Simulation summary

Q: What does r²SCAN give for a Zn atom (neighbours O at 1.93, 1.97, 2.07 and 2.13 Å; nearest metal Ga at 2.91 Å) in amorphous InGaZnO4 cooled from the melt at 3 K/ps (quenched structure 1, no defects) (remark: not checked against measurements; a learned potential made the glass)?
A: The initial-state Zn 1s binding-energy shift (relative to its element's mean in the defect-free film) is 0.37 eV.